Simulation summary

crystal; system; method; remark; electric field across the film thickness (negative when opposing the polarisation) [MV/cm]
MFM capacitor at V = 0 (film: Pca21 Hf0.5Zr0.5O2 (001), both electrodes: W (110)); abrupt-interface single-domain slab with 8 cation planes, ordered cation arrangement, film lattice imposed in plane on bcc W, zero of polarization at cubic fluorite, 1/6 O inserted at the top interface per topmost cation, P toward the top electrode; LDA on r2SCAN+rVV10 geometries; not checked against measurements; 1.3